First-principles data

Stillinger-Weber (force field) run on ordered WSe0.5Te1.5, 2D sheet, εyy = +3%, other strain components zero, y in-plane and ⊥ shortest lattice vector finished: ΔE vs. the undeformed cell = 9.190 meV/atom, uniaxial stress as force per unit width (positive for tension) = 2.728 N/m
PET-MAD-S 1.6 (machine-learned potential) run on AsIn6P5 (space group C222), -2.4% biaxial strain in (001), no Poisson relaxation finished: ΔE vs. the undeformed cell = 13.57 meV/atom, average in-plane stress (tensile positive) = -3.650 GPa
PET-MAD-S 1.6 (machine-learned potential) run on cubic BaO3Ti (space group Pm-3m), biaxially strained by -3% in the (111) plane finished: ΔE vs. the undeformed cell = 28.87 meV/atom, average in-plane stress (tensile positive) = -12.66 GPa
DFT (PBEsol) run on ordered Cd0.5Zn0.5O (space group Cm), strained +3.38% in shear between [010] and [100] finished: ΔE vs. the undeformed cell = 1.025 meV/atom, stress in shear = 0.749 GPa
MACE-MPA-0 (machine-learned potential) run on AgSbSeTe (space group P3m1), biaxially strained by -1% in the (0001) plane finished: ΔE vs. the undeformed cell = 1.180 meV/atom, average in-plane stress (tensile positive) = -0.702 GPa
MACE-MPA-0 (machine-learned potential) run on Mg-Hf-Fe-Pt compound MgHfFe2Pt2 (space group Imm2), biaxially strained by +1% in the (001) plane finished: ΔE vs. the undeformed cell = 2.372 meV/atom, average in-plane stress (tensile positive) = 2.374 GPa
SevenNet-l3i5 (machine-learned potential) run on ordered Hf0.4Zr0.6O2 (space group I4/mmm), biaxially strained by +2.25% in the (001) plane finished: ΔE vs. the undeformed cell = 20.29 meV/atom, average in-plane stress (tensile positive) = 12.88 GPa
DFT-LDA run on ordered W0.5Mo0.5O3 (space group Imma), biaxially strained by +1% in the (100) plane finished: ΔE vs. the undeformed cell = 4.145 meV/atom, average in-plane stress (tensile positive) = 4.711 GPa
PET-OMat-S (machine-learned potential) run on ordered ZnS0.5Se0.5 (space group Cm), strained +3.6% in shear between [001] and [010] finished: ΔE vs. the undeformed cell = 2.458 meV/atom, stress in shear = 1.010 GPa
DFT (PBEsol) run on smithsonite (CO3Zn), under uniaxial strain of +1.5% in the [1-100] direction finished: ΔE vs. the undeformed cell = 1.126 meV/atom, σ (uniaxial, tension positive) = 2.767 GPa
PET-OMat-S (machine-learned potential) run on manganese iron nickel boride (MnFe2NiB2) (space group Fmm2), strained +5.4% in shear between [100] and [010] finished: ΔE vs. the undeformed cell = 10.23 meV/atom, stress in shear = 6.671 GPa
MACE-MPA-0+D3(BJ) (machine-learned potential) run on barium silver tin selenide (BaAg2SnSe4) (space group I222), under uniaxial strain of -3% in the [001] direction finished: ΔE vs. the undeformed cell = 2.460 meV/atom, σ (uniaxial, tension positive) = -1.032 GPa
DFT-LDA run on ordered GeS0.5Se0.5 (space group Pmn2_1), biaxially strained by -1.2% in the (010) plane finished: ΔE vs. the undeformed cell = 2.552 meV/atom, average in-plane stress (tensile positive) = -1.506 GPa
PET-MAD-S 1.6 (machine-learned potential) run on ZrW2 (space group Fd-3m), +2.4% uniaxial strain along [111] finished: ΔE vs. the undeformed cell = 9.064 meV/atom, σ (uniaxial, tension positive) = 6.470 GPa
MACE-MPA-0 (machine-learned potential) run on nickel silver tin antimonide (NiAg11Sn3Sb) (space group Pm), biaxially strained by -2% in the (100) plane finished: ΔE vs. the undeformed cell = 3.423 meV/atom, average in-plane stress (tensile positive) = -1.472 GPa
PET-OMat-S (machine-learned potential) run on CNNb2 (space group Imma), under uniaxial strain of +1% in the [100] direction finished: ΔE vs. the undeformed cell = 1.804 meV/atom, σ (uniaxial, tension positive) = 4.984 GPa
PET-OMAD-S (machine-learned potential) run on ordered Si0.5Ge0.5 (space group P6_3mc), biaxially strained by -3% in the (11-20) plane finished: ΔE vs. the undeformed cell = 18.76 meV/atom, average in-plane stress (tensile positive) = -4.701 GPa
MACE-MPA-0+D3(BJ) (machine-learned potential) run on potassium sodium silver chloride (K4NaAgCl6) (space group Cmmm), strained +1.12% in shear between [010] and [001] finished: ΔE vs. the undeformed cell = 0.069 meV/atom, stress in shear = 0.071 GPa
rigid-ion Morse (force field) run on ordered Ba0.5Sr0.5Ti0.5Zr0.5O3 (space group F-43m), biaxially strained by -0.8% in the (001) plane finished: ΔE vs. the undeformed cell = 1.622 meV/atom, average in-plane stress (tensile positive) = -2.458 GPa
DFT-LDA run on sodium mercury oxide (Na2HgO2) (space group I4/mmm), biaxially strained by +1.6% in the (001) plane finished: ΔE vs. the undeformed cell = 2.624 meV/atom, average in-plane stress (tensile positive) = 1.784 GPa
PBE+D3 run on In2Ga2Se3Te (space group P3m1), -4.5% biaxial strain in the (0001) plane finished: ΔE vs. the undeformed cell = 30.93 meV/atom, average in-plane stress (tensile positive) = -4.154 GPa
DFT (PBEsol) run on bismuth telluride (BiTe) (space group R-3m), +2.25% biaxial strain in (0001), no Poisson relaxation (remark: doubtful) finished: ΔE vs. the undeformed cell = 12.68 meV/atom
DFT (PBEsol) run on sodium yttrium copper sulfide (NaY2CuS4) (space group Cmcm), under uniaxial strain of -0.75% in the [001] direction finished: ΔE vs. the undeformed cell = 0.317 meV/atom, σ (uniaxial, tension positive) = -0.643 GPa
DFT (PBEsol) run on lithium gold copper antimonide (Li4AuCuSb2) (space group R3m), biaxially strained by +3% in the (0001) plane finished: ΔE vs. the undeformed cell = 12.60 meV/atom, average in-plane stress (tensile positive) = 3.892 GPa